r²SCAN on r²SCAN+rVV10 geometries gives a surface O atom (bonded to H and 2 Al, and to In of the adsorbate; donating 2 H bonds to O; level with the adsorbate-free surface's top heavy atom; one of 2 alike) beside intact adsorbed InCl3 on hydroxylated α-Al<sub>2</sub>O<sub>3</sub> (0001) facet with bridge-bonded OH at a surface concentration of 15.3/nm² (at a coverage of 0.73/nm²) a Bader charge of O (ground state) of -1.49 e, a Bader charge of O (with the core hole, counting its charge) of -0.92 e and a range of the initial-state O 1s shifts over the like atoms (highest less lowest) of 0.09 eV.
r²SCAN on r²SCAN+rVV10 geometries gives a surface O atom (bonded to H and Si, and to Hf of the adsorbate; level with the adsorbate-free surface's top heavy atom) beside the adsorbed product of the step O-HfBr3* + H2O → O-HfBr2(OH)* + HBr (earlier: HfBr4 binds at O-H and loses Br as HBr) on (101) face of alpha-cristobalite SiO<sub>2</sub> carrying 4.9 hydroxyls per square nanometre as single silanols (at a coverage of 0.61/nm²) (remark: the product may have lower forms) a Bader charge of O (ground state) of -1.45 e and a Bader charge of O (with the core hole, counting its charge) of -0.87 e.
r²SCAN gives Zn on Sn's site in rutile SnO2 (P42/mnm) (charge -2, atom: O with 2 Sn at 1.99 to 2.01 Å and 1 Zn at 2.11 Å, 2.1 Å from the defect) a Bader charge of O (ground state) of -1.29 e and a change in the Bader charge of O (from the perfect crystal) of 0.00 e.
r²SCAN gives the complex formed by an O dopant on a N site and an Al dopant on a Si site in β-Si<sub>3</sub>N<sub>4</sub> (charge 0, on the N site with 3 Si at 1.73 Å, atom: O with 2 Si at 1.74 Å and 1 Al at 1.89 Å, part of the defect) a Bader charge of O (ground state) of -1.69 e.
r²SCAN predicts that the complex formed by an O self-interstitial and the H interstitial in baddeleyite (ZrO<sub>2</sub>) (defect charge +1, O site with CN = 3, host d(O–Zr) = 2.05–2.16 Å) has a Bader charge of O (one atom 0.9 Å from the defect's centre) of -1.35 e, a Bader charge of Zr (one atom 1.7 Å from the defect's centre) of 2.66 e, a Bader charge of O (one atom 1.7 Å from the defect's centre) of -0.71 e, a Bader charge of Zr (one atom 2.2 Å from the defect's centre) of 2.67 e, a Bader charge of O (one atom 2.3 Å from the defect's centre) of -1.35 e and a Bader charge of Zr (one atom 2.5 Å from the defect's centre) of 2.65 e.
r²SCAN on r²SCAN+rVV10 geometries gives a surface O atom (bonded to Ga, and to Si of the adsorbate; 0.4 Å below the adsorbate-free surface's top heavy atom; one of 2 alike) beside the adsorbed product of the step O-H* + O-SiMe2(NMe2)* → (O)2SiMe2* + HNMe2 (earlier: SiMe2(NMe2)2 binds at O-H and loses NMe2 as HNMe2) on non-crystalline InGaZnO<sub>4</sub> carrying 6.9 OH per nm² of surface (at a coverage of 0.86/nm²) (remark: one small patch, and a learned potential made the glass; the surface is metastable, as it has a lower form; the product may have lower forms) a Bader charge of O (ground state) of -1.48 e and a Bader charge of O (with the core hole, counting its charge) of -0.85 e.
r²SCAN gives the complex formed by a vacant O site and a Zr dopant on a Hf site in monoclinic HfO<sub>2</sub> (P2<sub>1</sub>/c) (defect charge +2, O site with CN = 3, host d(O–Hf) = 2.04–2.14 Å) a Bader charge of O (one atom 3.0 Å from the defect's centre) of -1.32 e, a Bader charge of O (mean over 2 atoms 3.1 Å from the defect's centre) of -1.32 e, a Bader charge of O (one atom 3.2 Å from the defect's centre, the lower in value of 2 sorts there) of -1.37 e, a Bader charge of O (one atom 3.2 Å from the defect's centre, the higher in value of 2 sorts there) of -1.30 e, a Bader charge of Hf (one atom 3.3 Å from the defect's centre) of 2.61 e and a Bader charge of O (one atom 3.3 Å from the defect's centre) of -1.35 e.
r²SCAN gives a Ti dopant on a Ga site in beta-Ga<sub>2</sub>O<sub>3</sub> (defect charge +1, Ga site with CN = 6, host d(Ga–O) = 1.94–2.08 Å) a Bader charge of O (mean over 3 atoms 1.9 Å from the defect's centre) of -1.24 e, a Bader charge of O (one atom 2.0 Å from the defect's centre) of -1.30 e, a Bader charge of O (mean over 2 atoms 2.1 Å from the defect's centre) of -1.31 e, a Bader charge of Ga (mean over 2 atoms 3.1 Å from the defect's centre) of 2.00 e, a Bader charge of Ga (mean over 2 atoms 3.2 Å from the defect's centre) of 2.00 e and a Bader charge of Ga (mean over 3 atoms 3.3 Å from the defect's centre) of 1.92 e.
r²SCAN predicts that an Y dopant on a Ge site in rutile GeO<sub>2</sub> (P4<sub>2</sub>/mnm) (charge -1, atom: O with 2 Ge at 1.82 Å and 1 Y at 2.13 Å, 2.1 Å from the defect) has a Bader charge of O (ground state) of -1.34 e and a change in the Bader charge of O (from the perfect crystal) of -0.05 e.
r²SCAN predicts that Au on In's site in bixbyite In2O3 (Ia-3) (charge 0, on the In site with 6 O at 2.13 to 2.23 Å) has a Bader charge of O (mean over 2 atoms 2.0 Å from the defect's centre) of -1.10 e, a Bader charge of O (mean over 2 atoms 2.1 Å from the defect's centre) of -1.13 e, a Bader charge of O (mean over 2 atoms 2.6 Å from the defect's centre) of -1.25 e, a Bader charge of In (mean over 2 atoms 3.3 Å from the defect's centre) of 1.92 e, a Bader charge of In (mean over 4 atoms 3.5 Å from the defect's centre) of 1.94 e and a Bader charge of In (mean over 2 atoms 3.7 Å from the defect's centre) of 1.94 e.
r²SCAN on r²SCAN+rVV10 geometries predicts that an O atom (bonded to N, and to Si of the surface) of intact adsorbed Co(CO)3(NO) on pristine p(2×2)-reconstructed Si(100) with buckled dimers (at a coverage of 0.85/nm²) (remark: less sure, as electrons probably drifted into a level that the hole pulls down) has a Bader charge of O (with the core hole, counting its charge) of -0.61 e and an adsorbate's gain of Bader electrons with the core hole (which overstates the charge transfer) of 0.40.
r²SCAN predicts that a Ti dopant on a Zn site in ZnO (charge +2, atom: O with 1 Ti at 1.84 Å and 3 Zn at 2.10 Å, 1.8 Å from the defect) has a Bader charge of O (ground state) of -1.23 e and a change in the Bader charge of O (from the perfect crystal) of 0.04 e.